- Pb2GaNbO6 in Fm-3m: MS2 enthalpy of formation -1.93 eV atom⁻¹